Simulation summary

Formula & Symmetry & Case & Method & Result \\
\hline
wurtzite aluminium nitride & P63mc, No. 186 & Mg replacing Al adjacent to Ca replacing Al, charge -1, spin 1/2, about Cs symmetry, nucleus: Al with 4 N at 1.88 to 1.90 Å, 3.22 Å from the atom with the most spin & r²SCAN on HSE06 geometries & e²qQ/h of ²⁷Al 2.22 MHz; spin-up minus spin-down electron count in the atom's Voronoi cell -0.001 electrons \\
α-aluminium oxide & R-3c, No. 167 & Ag replacing Al, charge -1, spin 1/2, about C1 symmetry, nucleus: Al with 6 O at 1.82 to 2.01 Å, 2.83 Å from the atom with the most spin & HSE06 & e²qQ/h of ²⁷Al 1.99 MHz; asymmetry parameter η 0.83; spin-up minus spin-down electron count in the atom's Voronoi cell -0.002 electrons; s-orbital spin population in the atom's PAW sphere -0.001 electrons; PAW-sphere p spin population of the atom -0.001 electrons; atomic d spin population ρd (PAW sphere) -0.001 electrons \\